Computed values

crystal; system; method; remark; result
OH-terminated α-cristobalite SiO2(101) with 4.9 single Si-OH groups per nm²; band of the C-H stretch of CH bonded to two C and Hf (5 modes per cell) at the reacting site before the step O-Hf(C5H5)(NMe2)2* → O-HfH(C5H5)(NMe2)* + MeN=CH2 (earlier: HfCp(NMe2)3 binds at O-H and loses NMe2 as HNMe2), in-plane cell area of 1.6 nm²; GGA-PBEsol; not checked against measurements; IR band intensity per simulation cell (electric field along the surface normal) 9.0 km/mol
β-Si3N4(0001) with NH2 and NH coverages of 6.0 and 6.0 nm⁻²; "band of the Si-N stretch of NH2 bonded to Si (mixed with the motion of the slab's own bonds; one mode per cell) at the reacting site before the step N-H* + SiH3(NiPr2) → N-SiH3* + HNiPr2, in-plane cell area of 1.5 nm²"; GGA-PBEsol; "not checked against measurements; rough, from few k-points"; IR band intensity per simulation cell (sum over both field directions parallel to the surface) 110 km/mol
H-passivated Si(100)-2×1 surface made up of H–Si–Si–H dimers; "band of the antisymmetric Al-C stretch of CH3 bonded to Al (mixed with the rock of CH3 bonded to Al; one mode per cell) at the reacting site after the step Si-H* + AlMe3 → Si-AlMe2* + CH4, in-plane cell area of 1.2 nm²"; r2SCAN+rVV10; "not checked against measurements; this method's intensities are noisy on Si and Ge, and weak ones by twofold or more; the product may have lower forms"; IR band intensity per simulation cell (electric field along the surface normal) 0.2 km/mol
hydroxylated (0001) surface of α-Al2O3 at a bridging OH coverage of 15.3 nm⁻²; band of the O-H stretch of hydrogen-bonded OH bonded to two Al (2 modes per cell) at the reacting site before the step O-H* + MoCl5 → O-MoCl4* + HCl, in-plane cell area of 1.4 nm²; GGA-PBEsol; "not checked against measurements; rough, from few k-points"; IR band intensity per simulation cell (sum over both field directions parallel to the surface) 1400 km/mol
hydroxylated monoclinic ZrO2(-111) (bridging OH density 4.5 nm⁻²); "band of the O-H stretch of OH bonded to two Zr (the higher in wavenumber of 2 such; one mode per cell) at the reacting site after the step O-H* + MoO2Cl2 → O-MoO2Cl* + HCl, in-plane cell area of 1.3 nm²"; r2SCAN+rVV10; "not checked against measurements; the product may have lower forms"; IR band intensity per simulation cell (electric field along the surface normal) 19 km/mol
OH-covered monoclinic HfO2(-111) (2.3 terminal OH nm⁻², 2.3 bridging OH nm⁻²); "band of the skeletal bend at Hf bonded to seven O (mixed with the Mo-C stretch of C bonded to Mo and O; one mode per cell) at the reacting site after the step Mo(CO)6 → Mo(CO)5* + CO, in-plane cell area of 1.3 nm²"; rev-vdW-DF2; "not checked against measurements; the product may have lower forms"; IR band intensity per simulation cell (electric field along the surface normal) 3.5 km/mol
otherwise hydrogen-passivated Si0.25Ge0.75(001)-2×1 surface; band of the antisymmetric deformation of GeH3 bonded to Si (4 modes per cell) at the reacting site after the step Ge2H6(g) → GeH3* + GeH3* (at the two atoms of one dimer (bare Si and bare Si)), in-plane cell area of 2.5 nm²; GGA-PBEsol; "not checked against measurements; the product may have lower forms"; IR band intensity per simulation cell (electric field along the surface normal) 2.3 km/mol
H-passivated Ge(100)-2×1 surface made up of H–Ge–Ge–H dimers; band of the antisymmetric C-H stretch of CH3 bonded to C (6 modes per cell) at the reacting site after the step Ge-H* + Hf(NEtMe)4 → Ge-Hf(NEtMe)3* + HNEtMe, in-plane cell area of 1.3 nm²; GGA-PBEsol; "not checked against measurements; the product may have lower forms"; IR band intensity per simulation cell (electric field along the surface normal) 20 km/mol